Simulation summary

- ordered Ga0.8Al0.2 in C2/m, no. 12: hybrid DFT (HSE06) formation energy from the elements 0.07 eV atom⁻¹